crystal	space group	system	functional	remark	result
ordered W0.75Mo0.25O3	I4mm, tetragonal	under 3 GPa pressure	r2SCAN	doubtful	hole conductivity effective mass (directional harmonic mean) 1.611 m_e
In3PAsSb	Imm2, orthorhombic	-	r2SCAN+rVV10	doubtful: the gap is so narrow that the bands may be inverted	hole conductivity effective mass (directional harmonic mean) 0.067 m_e
Ga8PAs6Sb	Pmm2	-	GLLB-SC	-	hole conductivity effective mass (directional harmonic mean) 0.111 m_e
Mg2CdZnS4	I-42m	-	LDA	-	hole conductivity effective mass (directional harmonic mean) 0.437 m_e
SiO2	Cmcm, orthorhombic	ε_biax = +1% in the (100) plane, all other strains zero	r2SCAN	doubtful	hole conductivity effective mass (directional harmonic mean) 2.082 m_e
ZrSnHf2Si2O12	C2, monoclinic	-2% uniaxial strain parallel to [010]	LDA	doubtful	hole conductivity effective mass (directional harmonic mean) 3.663 m_e
CdPb3STe3	Pmm2, orthorhombic	-	PBE	-	hole conductivity effective mass (directional harmonic mean) 0.546 m_e
In4P2AsSb	I-42m, tetragonal	-	r2SCAN	doubtful: the gap is so narrow that the bands may be inverted	hole conductivity effective mass (directional harmonic mean) 0.060 m_e
CdMn2ZnTe4	R3m, rhombohedral	+1.6% uniaxial strain parallel to [11-20]	PBE	doubtful: the gap is so narrow that the bands may be inverted	hole conductivity effective mass (directional harmonic mean) 0.168 m_e
K3SbS4	Cmc21	-1% biaxial strain in the (001) plane	LDA	-	hole conductivity effective mass (directional harmonic mean) 1.408 m_e
SnWO5	Pmn21, orthorhombic	+0.8% uniaxial strain parallel to [001]	PBE	-	hole conductivity effective mass (directional harmonic mean) 2.375 m_e; strain energy E_s 0.314 meV per atom; uniaxial tensile stress (negative in compression) 1.082 GPa
ScGa2AlN4	Cm, monoclinic	-	LDA	-	hole conductivity effective mass (directional harmonic mean) 0.430 m_e
Y3In3AlGaN8	Cm, monoclinic	-	r2SCAN+rVV10	doubtful	hole conductivity effective mass (directional harmonic mean) 0.902 m_e
KBiHf2O6	Amm2, orthorhombic	under 15 GPa pressure	PBE	-	hole conductivity effective mass (directional harmonic mean) 1.631 m_e
Sb2O3	Fdd2, orthorhombic	-	PBEsol+D3	doubtful: it relaxed to a cell whose proportions differ from the given one's by over 8%	hole conductivity effective mass (directional harmonic mean) 1.521 m_e
Sc2InAlN4	Pmmm	-0.75% biaxial strain in the (001) plane	PBEsol	-	hole conductivity effective mass (directional harmonic mean) 0.320 m_e; strain energy E_s 1.852 meV per atom; mean in-plane stress σ_∥ (positive = tensile) -3.438 GPa